Relaxed structures from a DFT study of a Si vacancy near the interface of nitrided SiO2 on the polar faces of 4H-SiC

They can include metastable forms and reference structures, such as a clean host or a free molecule. Learned potentials proposed many of the starting structures, and made any amorphous part.

A periodic cell (C83H3N13O62Si121, charge -4), relaxed in r2SCAN:
282
Lattice="11.0972 0 0 -0.4268 11.089 0 -0.4669 -0.38 26.8402" pbc="T T T"
C 7.944 0.697 0.558
C 2.061 2.159 0.748
N 7.98 8.677 0.738
N 11.071 0.279 0.772
C 10.068 3.033 0.808
C 6.197 6.497 0.805
C 3.133 7.387 0.79
C 1.169 5.124 0.893
N 5.285 9.615 0.893
N 4.985 1.421 0.955
N 7.062 3.637 0.989
N 4.154 4.327 1.002
N 9.147 5.891 0.983
N 2.412 10.336 1.006
Si -0.229 6.594 1.191
Si 7.057 9.947 1.205
Si 9.776 1.171 1.266
Si 6.676 1.921 1.345
Si 4.943 7.908 1.312
Si 1.517 0.414 1.362
Si 3.745 2.641 1.38
Si 0.726 3.406 1.424
Si 8.763 4.232 1.423
Si 7.947 7.141 1.357
Si 4.081 10.796 1.397
Si 5.795 4.789 1.453
Si 2.872 5.567 1.451
Si 1.81 8.7 1.528
C -0.074 8.455 1.687
C 10.369 9.055 3.079
C 9.704 1.121 3.201
C 5.023 7.787 3.239
C 7.159 10.017 3.176
C 1.602 0.384 3.297
C 6.727 1.864 3.253
C 3.726 2.608 3.293
C 0.749 3.325 3.305
C 8.836 4.088 3.31
C 5.859 4.834 3.332
C 2.884 5.579 3.329
C -0.104 6.244 3.325
C 8.001 7.054 3.29
C 4.173 10.759 3.301
C 2.108 8.53 3.387
Si 8.948 10.398 3.638
Si 6.745 8.293 3.838
Si 6.328 0.14 3.865
Si 3.303 0.88 3.907
Si 0.315 1.594 3.866
Si 8.435 2.339 3.863
Si 5.444 3.094 3.901
Si 2.453 3.839 3.91
Si 10.564 4.573 3.896
Si 7.577 5.34 3.91
Si 4.591 6.077 3.909
Si 1.572 6.8 3.904
Si 9.749 7.471 3.873
Si 3.779 9.026 3.922
Si 0.799 9.73 3.921
C 8.901 10.44 5.678
C 6.317 0.136 5.794
C 3.322 0.875 5.822
C 0.328 1.602 5.789
C 8.438 2.337 5.785
C 5.456 3.09 5.809
C 2.464 3.833 5.817
C 10.568 4.549 5.817
C 7.579 5.315 5.817
C 4.6 6.065 5.818
C 1.61 6.788 5.831
C 9.713 7.521 5.806
C 6.726 8.272 5.782
C 3.767 9.011 5.837
C 0.767 9.74 5.828
Si 9.72 1.079 6.341
Si 1.609 0.371 6.402
Si 6.738 1.854 6.402
Si 3.749 2.601 6.409
Si 0.749 3.327 6.397
Si 8.859 4.071 6.39
Si 5.876 4.823 6.412
Si 2.892 5.565 6.412
Si -0.109 6.29 6.391
Si 8.012 7.043 6.401
Si 5.035 7.784 6.423
Si 2.046 8.51 6.423
Si 10.151 9.239 6.382
Si 7.185 9.987 6.354
Si 4.184 10.734 6.419
C 1.61 0.366 8.303
C 9.713 1.088 8.263
C 6.731 1.858 8.317
C 3.756 2.603 8.31
C 0.759 3.331 8.307
C 8.849 4.08 8.289
C 5.871 4.817 8.325
C 2.902 5.557 8.315
C -0.109 6.3 8.301
C 8.005 7.037 8.325
C 5.023 7.77 8.335
C 2.034 8.506 8.345
C 10.144 9.251 8.314
C 7.163 9.989 8.292
C 4.17 10.729 8.335
Si -0.094 -0.115 8.922
Si 8.014 0.62 8.916
Si 5.023 1.366 8.938
Si 2.056 2.079 8.892
Si 10.116 2.825 8.852
Si 7.155 3.588 8.928
Si 4.167 4.325 8.947
Si 1.184 5.089 8.89
Si 9.292 5.798 8.922
Si 6.3 6.541 8.944
Si 0.316 8.015 8.942
Si 8.44 8.765 8.927
Si 5.454 9.492 8.935
Si 3.314 7.275 8.957
Si 2.455 10.231 8.952
C 10.108 2.827 10.722
C 8.01 0.626 10.836
C 5.015 1.363 10.849
C 2.066 2.066 10.767
C 7.158 3.592 10.841
C 1.185 5.1 10.768
C 9.293 5.795 10.846
C 8.435 8.774 10.843
C -0.088 -0.101 10.85
C 4.168 4.324 10.874
C 6.297 6.539 10.856
C 3.303 7.266 10.88
C 0.3 8.015 10.872
C 5.439 9.481 10.857
C 2.445 10.223 10.881
Si 0.752 3.329 11.158
Si 9.728 1.139 11.433
Si 6.724 1.867 11.438
Si 8.886 4.056 11.433
Si 8.012 7.042 11.436
Si 1.613 0.392 11.499
Si 3.724 2.594 11.466
Si 5.886 4.816 11.478
Si 2.862 5.537 11.492
Si -0.099 6.273 11.485
Si 5.008 7.749 11.491
Si 2.004 8.489 11.49
Si 10.139 9.276 11.471
Si 7.142 9.995 11.451
Si 4.16 10.722 11.462
C 0.749 3.321 12.892
C 9.739 1.167 13.345
C 6.7 1.878 13.32
C 8.015 7.054 13.312
C 3.704 2.605 13.386
C 8.917 4.046 13.368
C 5.92 4.825 13.407
C 2.839 5.5 13.443
C 4.986 7.718 13.43
C 1.982 8.482 13.392
C 10.128 9.31 13.398
C 7.128 10.005 13.353
C 4.153 10.705 13.367
C 1.607 0.413 13.507
C -0.113 6.248 13.458
Si 6.269 0.154 13.947
Si 0.371 1.829 13.916
Si 8.422 2.355 13.924
Si 2.231 3.732 13.904
Si -0.361 4.379 13.909
Si 7.678 5.325 13.926
Si 3.7 8.977 13.939
Si 3.348 0.882 14.007
Si 5.436 3.12 13.99
Si 9.693 7.579 13.956
Si 6.717 8.259 13.976
Si 8.821 10.553 13.952
Si 4.565 5.959 14.056
Si 1.579 6.727 14.088
Si 0.731 9.746 14.074
C 0.747 3.296 15.214
H 6.734 8.253 15.459
O 3.643 0.959 15.645
O 8.398 2.194 15.573
O 7.96 5.448 15.551
O 3.502 8.93 15.572
O 8.561 10.74 15.596
N 6.308 0.404 15.702
O 4.557 5.68 15.708
N 9.522 7.775 15.676
N 5.386 3.095 15.762
N 0.748 9.432 15.835
N 1.632 6.792 15.886
Si 7.929 0.758 16.195
Si 5.062 1.458 16.297
H 0.731 3.273 16.304
Si 2.14 8.434 16.299
Si 8.989 6.328 16.435
Si 5.009 4.486 16.728
O 10.351 5.45 16.743
Si -0.614 8.78 16.702
Si 0.609 6.265 17.203
O 6.121 5.16 17.711
O 8.205 6.797 17.742
O 0.026 7.695 17.743
O 7.912 0.885 17.776
O 3.908 3.927 17.829
O 2.586 8.429 17.833
O 9.754 9.692 17.827
O 4.9 1.515 17.918
Si 6.861 6.352 18.509
O 1.145 5.668 18.638
O 5.924 7.671 18.657
O 0.267 0.656 18.811
Si 3.985 2.587 18.757
O 2.498 1.986 18.956
Si 9.996 10.476 19.216
Si 7.602 0.395 19.277
O 6.013 10.34 19.292
Si 2.45 8.861 19.369
O 2.062 10.432 19.376
Si 1.699 0.745 19.576
Si 5.524 8.835 19.721
O 8.985 -0.238 19.774
O 7.418 5.801 19.907
O 3.935 8.784 19.989
O 7.386 1.745 20.128
O 10.108 6.22 20.13
Si 0.654 6.386 20.06
O 1.408 7.852 20.097
O 4.598 2.812 20.218
O -0.394 9.821 20.55
Si 8.765 5.522 20.771
O 8.894 3.891 20.868
O 6.239 8.429 21.094
O 1.372 0.878 21.164
Si 7.877 2.712 21.357
O 1.165 5.68 21.413
Si 5.087 2.634 21.759
Si 0.16 10.689 21.844
O 6.507 3.415 21.878
O 5.431 1.099 22.147
O 7.545 10.422 22.105
O 8.47 6.148 22.204
O 8.581 1.82 22.499
Si 6.561 9.201 22.474
O 10.449 0.062 22.736
O 3.93 3.138 22.735
O 1.203 9.92 22.797
Si 8.89 0.306 23.019
Si 1.208 5.78 23.044
O 5.223 9.798 23.131
O 7.266 8.163 23.429
Si 5.234 0.223 23.512
O 1.769 4.354 23.513
Si 7.651 6.607 23.516
O 2.229 6.935 23.508
O 6.313 5.71 23.672
O -0.214 6.078 23.706
O 3.661 0.244 23.764
Si 3.114 3.654 24.044
Si 1.994 10.389 24.163
O 8.522 -0.1 24.537
O 4.506 7.316 24.645
O 6.09 0.777 24.765
O 4.113 4.694 24.752
O 8.579 6.542 24.787
Si 2.92 7.546 24.844
Si 5.216 5.872 24.855
O 2.571 9.101 24.898
O 2.599 2.509 25.035
O 1.486 0.156 25.121
Si 10.008 5.89 25.095
O -0.085 2.136 25.23
O 9.749 4.307 25.212
O 8.229 2.225 25.329
Si 7.549 0.755 25.567
Si 1.38 1.657 25.755
Si 9.66 2.833 25.836
O 6.008 5.857 26.232
O 2.466 6.786 26.183
O -0.434 6.605 26.338
H 0.815 4.692 26.644

A periodic cell (C83H3N13O62Si121, charge -4), relaxed in r2SCAN:
282
Lattice="11.0972 0 0 -0.4268 11.089 0 -0.4669 -0.38 26.8402" pbc="T T T"
C 7.941 0.619 0.581
C 1.258 4.841 0.634
Si -0.128 6.172 0.621
N 8.026 8.643 0.733
N 11.061 0.146 0.826
C 2.085 1.992 0.752
C 10.073 2.919 0.783
N 9.212 5.767 0.846
C 6.273 6.434 0.789
C 3.256 7.277 0.799
N 5.306 9.55 0.917
N 4.98 1.329 0.965
N 7.065 3.56 0.966
N 4.174 4.243 0.996
N 2.361 10.138 1.069
Si 7.087 9.9 1.242
Si 9.772 1.067 1.302
Si 8.032 7.096 1.327
Si 5.011 7.84 1.325
Si 1.515 0.27 1.408
Si 6.667 1.85 1.355
Si 3.756 2.558 1.383
Si 0.756 3.236 1.375
Si 8.764 4.14 1.37
Si 5.814 4.733 1.432
Si 2.872 5.486 1.401
Si 4.052 10.69 1.419
Si 1.894 8.382 1.661
C 0.451 7.231 1.872
C 9.679 1.169 3.237
C 7.139 10.04 3.216
C 1.59 0.41 3.328
C 6.728 1.879 3.264
C 3.725 2.602 3.296
C 0.752 3.367 3.257
C 8.857 4.146 3.261
C 5.871 4.84 3.314
C 2.878 5.576 3.299
C -0.015 6.541 3.258
C 8.023 7.076 3.258
C 5.02 7.789 3.255
C 4.16 10.764 3.319
C 2.1 8.572 3.489
C 10.145 9.338 3.523
Si 10.603 4.712 3.771
Si 6.749 8.312 3.843
Si 8.862 10.514 3.847
Si 6.307 0.156 3.882
Si 3.289 0.887 3.922
Si 0.294 1.631 3.875
Si 8.44 2.4 3.863
Si 5.441 3.107 3.898
Si 2.458 3.851 3.895
Si 7.588 5.377 3.886
Si 4.592 6.077 3.894
Si 9.718 7.653 3.884
Si 1.646 6.85 3.965
Si 3.78 9.052 3.96
Si 0.719 9.782 3.961
C 10.578 4.648 5.734
C 6.292 0.182 5.814
C 3.31 0.911 5.838
C 0.307 1.655 5.801
C 8.428 2.412 5.788
C 5.446 3.128 5.809
C 2.461 3.869 5.808
C 7.569 5.364 5.801
C 4.594 6.093 5.813
C 9.696 7.553 5.836
C 6.727 8.313 5.796
C 8.813 10.557 5.813
C 1.624 6.828 5.877
C 3.772 9.049 5.868
C 0.779 9.789 5.881
Si 10.123 9.305 6.341
Si 1.597 0.416 6.42
Si 9.69 1.158 6.392
Si 6.731 1.901 6.404
Si 3.741 2.636 6.408
Si 0.738 3.39 6.368
Si 8.864 4.144 6.357
Si 5.873 4.859 6.404
Si 2.894 5.596 6.426
Si -0.111 6.356 6.402
Si 8.009 7.083 6.413
Si 5.036 7.814 6.431
Si 7.145 10.042 6.412
Si 4.17 10.776 6.438
Si 2.045 8.56 6.452
C 1.596 0.418 8.321
C 9.703 1.154 8.301
C 6.724 1.902 8.325
C 3.748 2.645 8.314
C 0.746 3.388 8.294
C 8.854 4.134 8.274
C 5.868 4.857 8.326
C 2.901 5.593 8.328
C -0.114 6.346 8.312
C 7.992 7.078 8.34
C 5.014 7.805 8.348
C 10.128 9.301 8.319
C 7.133 10.027 8.337
C 2.029 8.548 8.374
C 4.157 10.77 8.356
Si -0.109 -0.07 8.927
Si 8.002 0.664 8.93
Si 5.014 1.408 8.944
Si 2.043 2.129 8.887
Si 10.11 2.882 8.861
Si 7.156 3.633 8.921
Si 4.166 4.363 8.95
Si 1.178 5.137 8.889
Si 9.286 5.846 8.923
Si 0.3 8.067 8.943
Si 8.43 8.809 8.934
Si 6.292 6.58 8.951
Si 3.306 7.314 8.967
Si 5.435 9.528 8.958
Si 2.441 10.279 8.963
C 10.098 2.876 10.732
C 2.054 2.113 10.768
C 7.153 3.633 10.844
C 1.178 5.141 10.771
C -0.102 -0.058 10.859
C 7.998 0.668 10.852
C 5.005 1.404 10.859
C 4.162 4.362 10.88
C 9.283 5.835 10.851
C 6.285 6.575 10.867
C 3.292 7.304 10.894
C 0.289 8.055 10.881
C 8.423 8.813 10.854
C 5.421 9.516 10.878
C 2.432 10.269 10.895
Si 0.741 3.374 11.159
Si 9.718 1.182 11.437
Si 6.713 1.908 11.444
Si 8.877 4.1 11.438
Si 8.001 7.082 11.438
Si 1.596 0.434 11.498
Si 3.714 2.635 11.466
Si 5.877 4.854 11.483
Si 2.856 5.574 11.491
Si -0.11 6.313 11.482
Si 4.997 7.783 11.505
Si 1.993 8.532 11.492
Si 10.126 9.318 11.473
Si 7.13 10.031 11.458
Si 4.148 10.762 11.47
C 0.739 3.361 12.892
C 6.692 1.913 13.329
C 8.005 7.088 13.316
C 9.731 1.206 13.357
C 3.692 2.64 13.392
C 8.907 4.081 13.377
C 5.908 4.857 13.418
C 2.828 5.534 13.443
C 4.975 7.751 13.447
C 1.974 8.522 13.395
C 10.118 9.347 13.401
C 7.118 10.039 13.361
C 4.141 10.744 13.374
C 1.594 0.452 13.514
C -0.121 6.285 13.457
Si 0.363 1.872 13.912
Si 8.412 2.39 13.943
Si 2.218 3.769 13.902
Si -0.369 4.417 13.909
Si 7.666 5.36 13.928
Si 9.685 7.615 13.95
Si 3.691 9.016 13.946
Si 6.261 0.187 13.951
Si 3.334 0.916 14.018
Si 5.425 3.148 13.994
Si 6.708 8.294 13.984
Si 8.811 10.587 13.954
Si 4.551 5.988 14.065
Si 1.573 6.768 14.082
Si 0.719 9.781 14.076
C 0.741 3.337 15.214
H 6.731 8.287 15.469
O 8.383 2.216 15.593
O 7.953 5.481 15.55
O 3.492 8.979 15.579
O 8.558 10.767 15.599
N 6.299 0.424 15.706
O 3.628 0.982 15.655
O 4.514 5.681 15.713
N 9.516 7.806 15.668
N 5.365 3.105 15.764
N 0.733 9.47 15.838
N 1.633 6.838 15.872
Si 7.918 0.773 16.206
Si 5.051 1.471 16.305
H 0.726 3.313 16.304
Si 2.129 8.481 16.299
Si 8.99 6.358 16.42
Si 4.986 4.488 16.727
O 10.353 5.476 16.707
Si -0.624 8.802 16.699
Si 0.609 6.292 17.169
O 6.133 5.153 17.661
O 8.218 6.827 17.732
O 0.018 7.71 17.735
O 7.899 0.863 17.79
O 2.565 8.484 17.835
O 9.726 9.698 17.824
O 4.899 1.514 17.927
O 3.915 3.926 17.859
Si 6.893 6.306 18.484
O 1.17 5.662 18.572
O 5.951 7.611 18.685
O 0.321 0.617 18.795
Si 4.005 2.585 18.788
O 2.522 1.983 19.026
Si 10.014 10.468 19.21
Si 7.62 0.372 19.297
O 6.062 10.284 19.33
Si 2.466 8.853 19.39
O 2.11 10.429 19.474
Si 1.718 0.732 19.619
Si 5.55 8.779 19.74
O 9.027 -0.202 19.797
O 7.498 5.626 19.798
Si 0.717 6.33 20.022
O 3.958 8.735 19.982
O 7.396 1.723 20.146
O 1.426 7.817 20.088
O 4.65 2.804 20.238
O 10.178 6.133 20.166
O -0.384 9.778 20.528
Si 8.8 5.449 20.75
O 8.95 3.829 20.959
O 6.236 8.333 21.117
O 1.315 0.862 21.192
O 1.349 5.574 21.299
Si 7.914 2.645 21.399
Si 5.132 2.583 21.776
Si 0.152 10.627 21.841
O 6.552 3.357 21.928
O 5.474 1.041 22.143
O 8.339 6.192 22.079
O 7.555 10.302 22.114
O 8.601 1.706 22.513
Si 6.535 9.115 22.497
O 1.228 9.85 22.747
O 10.446 -0.074 22.774
O 3.97 3.053 22.761
Si 1.217 5.634 22.923
Si 8.887 0.188 23.04
O 5.19 9.737 23.107
O -0.333 5.764 23.328
Si 7.542 6.511 23.438
Si 5.227 0.163 23.499
O 1.803 4.254 23.476
O 7.169 8.07 23.5
O 6.231 5.588 23.615
O 2.02 6.867 23.561
O 3.648 0.214 23.708
Si 3.119 3.536 24.059
Si 2.018 10.313 24.113
O 8.491 -0.227 24.548
O 4.415 7.163 24.507
O 8.54 6.31 24.64
O 6.066 0.672 24.782
O 4.096 4.559 24.82
Si 9.973 5.632 24.752
Si 5.169 5.769 24.835
Si 2.863 7.462 24.817
O 2.643 9.039 24.818
O 2.563 2.394 25.024
O 1.506 0.013 25.116
O 9.758 4.084 25.059
O -0.094 1.936 25.234
O 8.205 2.095 25.321
Si 7.524 0.632 25.585
Si 1.384 1.501 25.765
Si 9.655 2.658 25.805
O -0.367 6.394 25.927
O 5.994 5.873 26.186
O 2.457 6.786 26.203
H 1.043 4.229 26.432

A periodic cell (C83H3N13O62Si121, charge +2), relaxed in HSE06:
282
Lattice="11.0972 0 0 -0.4268 11.089 0 -0.4669 -0.38 26.8402" pbc="T T T"
C 7.92 0.73 0.576
C 1.971 2.004 0.733
C 10.101 2.97 0.728
C 3.314 7.291 0.712
C 1.221 5.057 0.807
C 6.425 6.599 0.773
N 4.972 1.395 0.94
O 0.552 7.823 0.937
N 5.419 9.599 0.895
N 7.098 3.664 0.969
N 4.204 4.298 0.992
N 9.337 5.934 0.978
N 2.389 10.203 0.988
N 8.593 9.02 1.142
N 10.337 10.804 1.135
Si 9.624 1.177 1.34
Si 5.05 7.884 1.301
Si 7.081 10.11 1.34
Si 6.642 1.959 1.363
Si 3.735 2.596 1.389
Si 0.74 3.341 1.393
Si 8.788 4.21 1.407
Si 2.953 5.519 1.424
Si -0.052 6.327 1.417
Si 2.012 8.5 1.423
Si 4.114 10.774 1.391
Si 1.532 0.268 1.455
Si 5.857 4.823 1.465
Si 8.15 7.162 1.475
C 9.732 9.658 1.724
C 10.097 9.305 3.114
C 9.644 1.202 3.226
C 6.685 1.908 3.247
C 4.984 7.809 3.21
C 7.093 10.083 3.231
C 1.554 0.416 3.294
C 3.688 2.624 3.271
C 0.721 3.374 3.264
C 8.825 4.151 3.272
C 5.844 4.871 3.315
C 2.865 5.594 3.29
C -0.111 6.348 3.281
C 7.973 7.101 3.306
C 1.994 8.53 3.283
C 4.116 10.769 3.266
Si 6.238 0.198 3.91
Si 3.271 0.909 3.92
Si 0.274 1.661 3.9
Si 8.376 2.428 3.901
Si 5.401 3.135 3.915
Si 2.43 3.865 3.916
Si 10.538 4.619 3.906
Si 7.544 5.369 3.934
Si 4.565 6.098 3.919
Si 1.587 6.817 3.936
Si 9.681 7.572 3.895
Si 6.678 8.335 3.892
Si 3.705 9.043 3.902
Si 0.718 9.782 3.89
Si 8.768 10.586 3.895
C 6.256 0.182 5.795
C 3.273 0.907 5.799
C 0.28 1.651 5.779
C 8.392 2.399 5.783
C 5.413 3.133 5.793
C 2.429 3.868 5.794
C 10.535 4.614 5.786
C 7.545 5.363 5.804
C 4.564 6.099 5.798
C 1.578 6.821 5.81
C 9.684 7.587 5.774
C 6.68 8.319 5.782
C 3.701 9.041 5.793
C 0.701 9.767 5.771
C 8.824 10.52 5.766
Si 1.561 0.408 6.406
Si 9.674 1.162 6.406
Si 6.688 1.904 6.431
Si 3.709 2.638 6.423
Si 0.719 3.379 6.414
Si 8.822 4.128 6.414
Si 5.837 4.861 6.432
Si 2.864 5.593 6.428
Si -0.138 6.342 6.415
Si 7.969 7.088 6.423
Si 4.979 7.816 6.437
Si 1.994 8.544 6.434
Si 10.105 9.293 6.428
Si 7.104 10.035 6.423
Si 4.124 10.766 6.436
C 1.567 0.396 8.277
C 9.674 1.138 8.274
C 6.693 1.898 8.311
C 3.72 2.637 8.293
C 0.722 3.372 8.288
C 8.816 4.124 8.279
C 5.836 4.854 8.313
C 2.867 5.593 8.299
C -0.147 6.343 8.285
C 7.972 7.078 8.309
C 4.981 7.808 8.318
C 1.992 8.544 8.323
C 10.104 9.293 8.307
C 7.113 10.029 8.305
C 4.126 10.761 8.32
Si -0.131 -0.072 8.941
Si 7.971 0.664 8.942
Si 4.984 1.401 8.949
Si 2.022 2.111 8.89
Si 10.08 2.873 8.871
Si 7.12 3.627 8.945
Si 1.153 5.13 8.896
Si 9.257 5.838 8.94
Si 8.398 8.803 8.947
Si 4.133 4.359 8.959
Si 6.261 6.577 8.953
Si 3.275 7.309 8.967
Si 0.279 8.053 8.958
Si 5.405 9.526 8.958
Si 2.415 10.268 8.962
C 2.035 2.094 10.747
C 10.074 2.864 10.715
C -0.122 -0.071 10.84
C 7.976 0.662 10.832
C 4.981 1.395 10.837
C 7.128 3.626 10.835
C 1.158 5.138 10.754
C 9.262 5.829 10.836
C 6.264 6.57 10.845
C 8.401 8.805 10.833
C 4.138 4.355 10.863
C 3.269 7.297 10.868
C 0.267 8.045 10.86
C 5.401 9.509 10.851
C 2.41 10.257 10.865
Si 0.723 3.362 11.146
Si 9.697 1.171 11.439
Si 6.689 1.901 11.447
Si 8.857 4.091 11.445
Si 7.979 7.073 11.442
Si 1.578 0.422 11.507
Si 3.694 2.626 11.471
Si 5.854 4.847 11.491
Si 2.84 5.566 11.504
Si -0.131 6.303 11.494
Si 4.975 7.775 11.506
Si 1.974 8.523 11.489
Si 10.104 9.305 11.479
Si 7.107 10.027 11.457
Si 4.128 10.754 11.466
C 0.728 3.352 12.868
C 9.718 1.194 13.334
C 6.675 1.907 13.315
C 7.986 7.077 13.305
C 7.099 10.032 13.339
C 3.679 2.633 13.379
C 8.897 4.073 13.363
C 5.896 4.849 13.406
C 2.827 5.521 13.448
C -0.135 6.274 13.445
C 4.959 7.74 13.43
C 1.957 8.51 13.371
C 10.095 9.328 13.386
C 4.126 10.736 13.352
C 1.58 0.437 13.491
Si 6.245 0.182 13.945
Si 0.35 1.861 13.89
Si 8.399 2.379 13.928
Si 2.203 3.754 13.891
Si -0.377 4.401 13.899
Si 7.653 5.349 13.928
Si 3.675 9.008 13.929
Si 8.793 10.576 13.94
Si 3.323 0.909 14.01
Si 5.413 3.144 14.005
Si 9.661 7.597 13.96
Si 6.69 8.288 13.974
Si 4.556 5.978 14.094
Si 1.564 6.757 14.073
Si 0.699 9.763 14.062
C 0.729 3.311 15.18
O 7.931 5.467 15.549
H 6.709 8.289 15.454
O 3.631 0.986 15.634
O 8.381 2.205 15.567
O 3.471 8.979 15.552
O 8.546 10.753 15.575
N 6.292 0.423 15.69
O 4.609 5.686 15.748
N 9.474 7.769 15.682
N 5.372 3.11 15.773
N 0.703 9.437 15.807
N 1.645 6.827 15.85
Si 7.915 0.766 16.179
Si 5.047 1.47 16.3
H 0.712 3.278 16.267
Si 2.111 8.477 16.27
Si 9.008 6.289 16.426
O 10.396 5.427 16.626
Si -0.635 8.763 16.69
Si 5.053 4.487 16.78
Si 0.618 6.263 17.128
O 0.01 7.661 17.716
O 7.919 0.859 17.764
O 6.193 5.086 17.814
O 8.348 6.603 17.848
O 2.525 8.513 17.808
O 9.75 9.669 17.826
O 4.896 1.504 17.923
O 3.957 3.929 17.893
O 1.159 5.63 18.549
Si 6.98 6.249 18.604
O 6.073 7.58 18.708
O 0.354 0.586 18.818
Si 4.019 2.575 18.793
O 2.542 1.98 19.064
Si 7.647 0.326 19.243
Si 10.039 10.443 19.202
O 6.087 10.251 19.29
Si 2.489 8.852 19.359
O 2.144 10.417 19.536
Si 1.746 0.72 19.634
Si 5.574 8.759 19.69
O 9.045 -0.231 19.783
O 3.989 8.681 19.911
Si 0.811 6.315 19.992
O 7.393 1.643 20.149
O 7.567 5.816 20.095
O 1.462 7.806 20.081
O 4.661 2.77 20.268
O 10.282 6.091 20.343
O -0.386 9.754 20.549
O 9.007 3.728 20.846
Si 8.931 5.338 20.796
O 6.2 8.368 21.125
O 1.333 0.841 21.217
O 1.524 5.548 21.243
Si 7.952 2.571 21.341
Si 5.2 2.538 21.761
Si 0.173 10.604 21.829
O 6.625 3.31 21.92
O 7.578 10.358 22.122
O 5.51 0.99 22.163
Si 6.586 9.153 22.445
O 8.681 1.731 22.52
O 8.706 5.67 22.522
O 10.494 -0.107 22.824
Si 1.517 5.664 22.837
O 1.231 9.827 22.783
O 4.135 3.023 22.862
Si 8.948 0.211 23.019
O 7.414 8.085 23.323
O 5.317 9.708 23.257
O 0.02 5.951 23.404
Si 5.259 0.14 23.513
O 1.96 4.273 23.474
O 2.395 6.853 23.453
Si 7.653 6.563 23.574
O 6.351 5.664 23.722
O 3.688 0.158 23.765
Si 9.76 5.434 23.982
Si 3.258 3.556 24.085
Si 2.02 10.297 24.115
O 8.528 -0.136 24.569
O 8.781 6.463 24.739
O 6.048 0.72 24.82
O 9.784 4.105 24.821
O 4.574 7.264 24.765
Si 2.979 7.487 24.811
O 4.204 4.611 24.88
Si 5.263 5.814 24.916
O 2.584 9.02 24.897
O 1.535 0.049 25.139
O 2.629 2.471 25.101
O -0.077 1.985 25.222
O 8.182 2.197 25.333
Si 7.513 0.721 25.521
Si 1.422 1.557 25.701
Si 9.664 2.725 25.7
O 6.174 5.903 26.237
O 2.467 6.738 26.16
H 0.776 4.715 26.552
